Computed values

amorphous In-Ga-Zn oxide (In:Ga:Zn = 4:2:3), Ga atom (bonded to 5 O at 1.88 to 2.06 Å), defect-free, quenched sample 6; r²SCAN with semicore states (remark: such values missed their lab check; a learned potential made the glass); NQCC C_Q for Ga-71: 6.8 MHz